Within DFT (r2SCAN), hexagonal La2O3 [P-3m1] is found to have a mean lattice thermal conductivity with one isotope of each element at 300 K by the Boltzmann equation in r2SCAN of 4.07 W/(m K) and a share of the heat-carrying phonons' scattering that is by four-phonon collisions at 300 K by the Boltzmann equation in r2SCAN of 16 %.